Q: What does r2SCAN give for sodium indium sulfide (NaInS₂) (R3̄m, rhombohedral)?
A: The ρ is 4.01 g/cc, the energy relative to competing phases is -72 meV per atom and the atomization energy per atom is 3.45 eV/atom.